Calculated properties

inverse Heusler Mn2CoGe [F-43m], Sb substituting for Ge, 1 in 8 | r²SCAN (remark: doubtful: the run may have ended in a false, metastable or unconverged electronic or spin state) | DOS near E_F (about ±0.4 eV): 0.624 states/eV per atom | spin polarisation in the vicinity of the Fermi level: -19.59 % | M_tot per cell: 38.23 μB | max. atomic spin moment m_s: 3.702 μB
Mg2Cd2S3Se [#8], (010) slab, slab thickness = 8.2 Å | TASK | valence band maximum below the vacuum level: 6.43 eV
Sc6PtP2Se3 [#2], neutral Se vacancy (V_Se) (site 2 of 2), supercell of 36 atoms | r²SCAN | DOS near E_F (about ±0.4 eV): 0.536 states/eV per atom
YCuO3 [Pbcm], (010) surface, 6.1 Å film | HSE | computed band gap: 2.00 eV
Hf3NbAl2 [#164], (10-10) slab, slab thickness = 8.3 Å | r²SCAN | work function: 3.84 eV
WMn2Ga [#225], neutral Mn vacancy (V_Mn), supercell of 32 atoms | GGA-PBEsol | DOS near E_F (about ±0.4 eV): 0.825 states/eV per atom | spin polarisation in the vicinity of the Fermi level: -46.61 % | M_tot per cell: 7.914 μB | max. atomic spin moment m_s: 1.470 μB
CuIn2Se3Cl [Cm], (010) surface, 6.1 Å film | r²SCAN | computed band gap: 1.18 eV
BSe [P-3m1], sheet, 3 layers | EV93 | valence band maximum below the vacuum level: 4.80 eV
In4Ga4Se7Te [#6], Zn dopant on an In site (Zn_In) (site 1 of 4), 1/8 substitution | HSE06+D3(BJ) | computed largest eigenvalue gap in the neighborhood of the Fermi level: 0.966 eV | computed energy gap between occupied and unoccupied states: 0.000 eV
Y4Sc3 [#139], (101) slab, slab thickness = 13.6 Å | LDA | DOS near E_F (about ±0.2 eV): 1.808 states/eV per atom
Ba5SnS6 [#12], (010) slab, slab thickness = 13.3 Å | r2SCAN+SOC | valence band maximum below the vacuum level: 3.14 eV
SrPdAuGa2 [#67], neutral Pd vacancy (V_Pd), relative to the pure elements, supercell of 30 atoms | r²SCAN | formation enthalpy: 1.48 eV
CsAgZrF6 [#149], neutral F vacancy (V_F), relative to the pure elements, supercell of 54 atoms | LDA (remark: doubtful: it includes the strain energy of another functional's geometry) | formation enthalpy: 5.97 eV
Cu11Sb3 [#6], neutral Cu-on-Sb antisite (Cu_Sb) (site 1 of 3), supercell of 28 atoms, under copper-rich conditions | r2SCAN-L (remark: doubtful: it includes the strain energy of another functional's geometry) | formation enthalpy: 0.13 eV
Y3Ir2Pd [#65] | PET-OMat-S (machine-learned potential) | formation energy per atom: -0.86 eV atom⁻¹
Ti3SnC [#63], neutral Sn vacancy (V_Sn), relative to the pure elements, supercell of 30 atoms | HSE (remark: doubtful: it includes the strain energy of another functional's geometry) | formation enthalpy: 3.30 eV
Cd2HgTe3 [Imm2], (100) surface, 9.2 Å film | GGA-PBEsol | electron affinity χ: 4.02 eV
ordered Sr0.25Ca0.75O [#221], K dopant on a Sr site (K_Sr), 1/4 substitution | GGA-PBEsol | computed largest eigenvalue gap in the neighborhood of the Fermi level: 3.309 eV | computed energy gap between occupied and unoccupied states: 0.000 eV
CaNiAl, thin film exposing the (010) face, thickness: approx. 8 Å, indexing: ordered cell | HSE | DOS near E_F (about ±0.2 eV): 0.319 states/eV per atom
Fe2CoSnN [#123], neutral Co-on-Sn antisite (Co_Sn), supercell of 30 atoms | GGA-PBEsol | average nearest-neighbor outward relaxation at the defect site: -0.093 Å | largest atomic shift in the host crystal: 0.111 Å
Ba2RhAgN [#123] | r²SCAN | length of lattice vector a: 5.773 Å | lattice parameter c: 3.799 Å
AgAl8 [#139], (100) slab, slab thickness = 12.8 Å | GGA-PBEsol | E_surf: 1.17 J m⁻²
BaMoWO6 [#149] | SOGGA | DOS near E_F (about ±0.4 eV): 0.384 states/eV per atom | spin polarisation in the vicinity of the Fermi level: 79.79 % | max. atomic spin moment m_s: 1.403 μB
Cd2GeAs4 [#62], Mn dopant on an As site (Mn_As) (4-fold site), 1/16 substitution | GGA-PBEsol (remark: doubtful: the moment doesn't fit the electron count, so bands are partly filled on this k-mesh) | M_tot per cell: 4.444 μB | max. atomic spin moment m_s: 3.582 μB
LaRuPd2Al4 [R-3m], neutral Pd-on-Al antisite (13-fold site), 32-atom cell, from the pure elements | r²SCAN | formation enthalpy: 1.39 eV
KTe3O6F [#148], neutral F vacancy (V_F), supercell of 44 atoms | GGA-PBEsol (remark: doubtful: the moment doesn't fit the electron count, so bands are partly filled on this k-mesh) | M_tot per cell: 0.556 μB | max. atomic spin moment m_s: 0.019 μB
Sc4Ag2ZnGa [#166] | MACE-MPA-0 (machine-learned potential) | arithmetic mean of the Voigt and Reuss shear moduli: 33.18 GPa | E_VRH: 85.67 GPa | C11: 125.3 GPa | C12: 44.98 GPa | C13: 33.79 GPa | C33: 139.2 GPa
Na2AuCoO4 [#38], Cl dopant on an O site (Cl_O) (5-fold site), 1/16 substitution | GGA-PBEsol (remark: not the ground state) | computed energy gap between occupied and unoccupied states: 0.143 eV
SrCaMnSe3 [#63], Fe dopant on a Mn site (Fe_Mn), 1/6 substitution | GGA-PBEsol (remark: not the ground state) | ΔE_sub: 0.80 eV
Ba4GeP [#123], As dopant on a P site (As_P), 1/4 substitution | GGA-PBEsol | length of lattice vector a: 5.472 Å | lattice parameter c: 7.721 Å | mean dopant–neighbour distance over the 8 closest atoms: 3.362 Å | change in cell volume per atom: 0.903 %
ScZrCoZn [F-43m], Hf substituting for Sc, 1 in 8 | r²SCAN (remark: doubtful: the cells may be in different spin or electronic states, so their differences needn't come from the stated change) | mean dopant–neighbour distance over the 8 closest atoms: 2.802 Å
LaYMn4Si4 [#123], neutral Mn-on-Si antisite (Mn_Si) (4-fold site), relative to the pure elements, supercell of 30 atoms | r2SCAN+rVV10 (remark: doubtful: it includes the strain energy of another functional's geometry) | formation enthalpy: 2.81 eV